Calculated properties

Cu2CdSnTeSe3 (space group Cm) / the study of doping limits (r2SCAN+rVV10, against HSE06's band edges) / depth of the n-type pinning level below the bottom of the conduction band 0.099 eV / p-type pinning energy relative to the VBM 0.01 eV
TiReB (space group Cmcm) / DFT-r2SCAN / cell volume per atom 11.7 Å^3/atom
In7 S48 Sb24 Y1 (space group Cm) / HSE06+D3 / cell volume per atom 24.5 Å^3/atom
Pt1 Sb1 Si1 (space group Pbca) / DFT-r2SCAN / ρ 9.79 g cm⁻³ / E_compound − E_competing phases -23 meV/atom / E_coh per atom 4.82 eV atom⁻¹
Hg3 Mg8 Re1 S12 (space group P1) / DFT-r2SCAN / G-modulus 17 GPa / elastic modulus 48 GPa
Ca2 Ni1 P2 Pt1 (space group Pmc2_1) / r2SCANh / net spin moment 0.00 μB per atom
Ge1 N3 Ti4 (space group P6_3/mmc), neutral missing N atom, under nitrogen-rich conditions / DFT-r2SCAN / formation enthalpy 3.10 eV
Al8 Fe1 Ho2 (space group P4/mmm) / DFT-r2SCAN (remark: 4f moments left out) / net spin moment 0.00 μB per atom
SrCu2GeSe4 (space group Ama2), face: (1 0 0) / a search for surface states (r2SCAN) / calculated band gap at the surface 0.92 eV
ordered Ta0.5Nb0.5Tc (space group Fm-3m) / DFT-r2SCAN / net spin moment 0.00 μB per atom
F48 In8 P7 Tc1 (space group P-1) / HSEsol / cell volume per atom 16.0 Å^3/atom
I7 Tl1 (space group P-1) / DFT-HSE06 / calculated Eg^dir 1.97 eV
Li4Ca2MgSi2N6 (space group C2/m) / r2SCAN+rVV10 / net spin moment 0.00 μB per atom
chalcopyrite ZnGeP2 (space group I-42d), Zn vacancy / the study of a defect (r2SCAN, against HSE06's band edges) / defect formation energy at mid-gap under the most favorable growth conditions 1.38 eV
NaTi4Te8 (space group R-3m) / r2SCAN+rVV10 / surface energy γ of the lowest-energy face in its most stable termination 0.18 J m-2
Ag20 Au15 Sn1 (space group Pmm2) / DFT-r2SCAN / G-modulus 27 GPa / elastic modulus 76 GPa